Calculations on Pb5CdSeTe5 (P3m1, No. 156) with TASK yield a CBM effective mass of 0.17 m0. Calculations on ZrIrSi (Pnma, No. 62) with DFT-HSE06 yield an average DOS within approximately ±0.4 eV of the Fermi level of 0.420 states/eV per atom. Calculations on RuAuCu4 (Pmmm, No. 47) with DFT (LDA) yield a calculated bandgap of 0.00 eV. With r2SCAN+D3(BJ)-ATM, we obtain for C7H4Cl2Se (P2_1/m, No. 11) (remark: without LO-TO splitting) a highest phonon wavenumber at q = 0 (without LO–TO splitting) of 3198 cm⁻¹. With DFT (LDA), we obtain for InAl3P3N (Pmm2, No. 25) a V/N of 17.9 Å^3/atom. Calculations on L12 PuPd3 (Pm-3m) with DFT-r2SCAN (remark: not the ground state) yield a net magnetic moment μ of 0.00 Bohr magnetons per atom. With DFT-r2SCAN, we obtain for Sc2Al3SiGe (P-1, No. 2) (ordered P-1 structure with 100% unlike-atom pairs) a V/N of 17.3 Å^3/atom. Calculations on Hf2TaMn3 (R-3m, No. 166) with MACE-MPA-0 (machine-learned potential) yield an elastic stiffness coefficient c44 of 47.30 GPa, a ν_H of 0.346, a longitudinal wave speed c_L in a polycrystal of 4.804 km s⁻¹, a polycrystalline transverse sound velocity of 2.330 km s⁻¹ and an elastic Debye temperature θ_D of 310.9 K. With SCAN+rVV10, we obtain for Cr2NiAu (P4/mmm, No. 123) an average DOS within approximately ±0.4 eV of the Fermi level of 0.911 states/eV per atom, a spin polarization P close to the Fermi level of -10.35 % and a maximum local spin moment of 2.979 μ_B. Calculations on TaCo (Immm, No. 71) with DFT-PBEsol yield a V/N of 14.0 Å^3/atom. With DFT-r2SCAN, we obtain for Zr2Mo2CN3 (Imm2, No. 44) an average DOS within approximately ±0.2 eV of the Fermi level of 0.439 states/eV per atom. With DFT-r2SCAN, we obtain for Ba2Li6In (P-3m1) (+1.5% uniaxial strain along [0001]) (remark: doubtful: the k-mesh, or the interpolation on it, may be too coarse) an average DOS within approximately ±0.2 eV of the Fermi level of 0.517 states/eV per atom. Calculations on NaGaCr2O8 (C2/m, No. 12) with DFT-HSE06 yield a calculated bandgap of 3.67 eV. With DFT-HSE06, we obtain for Sr4N2BrI (R-3m, No. 166) a calculated bandgap of 2.82 eV. Calculations on In2AlGaTe4 (Cm) with PET-OMAD-S (machine-learned potential) (remark: without LO-TO splitting) yield a highest phonon wavenumber at q = 0 (without LO–TO splitting) of 303 cm⁻¹. With TM, we obtain for VMn2Sn (P4/mmm, No. 123) (remark: doubtful) an average DOS within approximately ±0.2 eV of the Fermi level of 0.529 states/eV per atom, an average v_F of 3.251 10⁵ m/s, a spin polarization P close to the Fermi level of -10.36 % and a maximum local spin moment of 2.166 μ_B.